Simulation summary

Pd6Zn2B [Fm-3m], (111) surface, slab: large
functional: BEEF-vdW, on RPBE's structures
adsorption energy of C by BEEF-vdW: 3.50 eV
adsorption energy of CH3 by BEEF-vdW: 0.67 eV
adsorption energy of C less that of CH3 by BEEF-vdW: 2.82 eV